Formula  Symmetry  Theory  Bulk modulus [GPa]
orthorhombic ordered CsSn₀.₅Ge₀.₅Br₁.₅Cl₁.₅  No. 47  PET-OMat-S (machine-learned potential)  23
cubic ordered Al₀.₂₅Ga₀.₇₅P  No. 215  PET-OMAD-S+D3(BJ) (machine-learned potential)  85
monoclinic TiTa₂Al₉  No. 12  SevenNet-0 (machine-learned potential)  121
SnSi3  Fmm2  r2SCAN meta-GGA  72
hexagonal CoZn  No. 191  PET-OMat-S (machine-learned potential)  107
tetragonal ordered Hf₂.₅Ti₀.₅CrN₄  No. 139  PET-OMat-S (machine-learned potential)  248
orthorhombic W₂MoSi₆  No. 21  MACE-MPA-0 (machine-learned potential)  303
thortveitite-type Cd₂V₂O₇  -  MACE-MPA-0 (machine-learned potential)  81
monoclinic ordered AlP₀.₅As₀.₂₅Sb₀.₂₅  No. 6  PET-OMat-S+D3(BJ) (machine-learned potential)  72
monoclinic SnGeSi₁₀  No. 8  GFN1-xTB (tight binding)  82
Cd3HgS2Se2  Cm  Stillinger-Weber (force field)  57
Al3GaPAs2Sb  Cm  MACE-MPA-0 (machine-learned potential)  71
monoclinic ordered Sc₀.₅Al₀.₅N  No. 5  GGA-PBE  215
Bi4Sb4S6Te5Se  Pm  PET-OMat-S+D3(BJ) (machine-learned potential)  31
hexagonal HfTaN₂  No. 187  GGA-PBE  293
trigonal TiSiC₂  No. 156  PET-OMat-S (machine-learned potential)  174
rhombohedral ordered Cd₀.₂Hg₀.₂Zn₀.₆S  No. 160  GGA-PBEsol  69
tetragonal NbCo₂Al  No. 123  GGA-PBE  194
rhombohedral YGaO₃  No. 161  SevenNet-l3i5 (machine-learned potential)  130
rhombohedral Lu₄IrCuZn₂  No. 166  GGA-PBEsol  95
monoclinic Mg₄Cd₃O₇  No. 12  SevenNet-l3i5 (machine-learned potential)  139
Cd3HgZn2Te6  P1  PET-MAD-S 1.6 (machine-learned potential)  41
cubic Ta₃Mo  No. 225  PET-MAD-S 1.6 (machine-learned potential)  161
monoclinic ordered ZnTe₀.₅Se₀.₅  No. 8  Stillinger-Weber (force field)  74
cubic ordered Ta₀.₅Nb₀.₅  No. 221  PET-MAD-S 1.6 (machine-learned potential)  121
cubic ordered Na₀.₇₅Li₀.₂₅H  No. 221  PBEsol+D3(BJ)  30
tetragonal ZrFePdSi₂  No. 119  GGA-PBE  174
trigonal Zn₃SSeTe  No. 156  Stillinger-Weber (force field)  91
trigonal Ga₆PN₂As₃  No. 157  PET-OMat-S (machine-learned potential)  81
InGaAlAs3  P3m1  PET-OMat-S (machine-learned potential)  57
trigonal SrBiSbO₆  No. 149  r2SCAN meta-GGA  91
cubic ordered Al₀.₇₅In₀.₂₅As  No. 215  GGA-PBE  62